The (0001) surface of Ba6Sr8Ni (R-3) (13.9 Å film) was studied in DFT (PBEsol), where its surface energy per unit area equals 0.3 J/m².